First-principles data

formula	case	theory	H-C Mayer bond order (bond formed by the reaction)	distance between the H and O atoms that become bonded in the reaction [Å]	H-O Mayer bond order (bond formed by the reaction)
the reactant complex of the gas-phase reaction Al(CH3)3 + HOSiH2OSiH2OH → Al(OSiH2OSiH2OH)(CH3)2 + CH4	singlet; path: proton relay through the neighboring OH; second reactant: a molecular model of a pair of neighbouring silanols; surface modeled: silica	ωB97X-D3(BJ)	0.07	2.58	0.02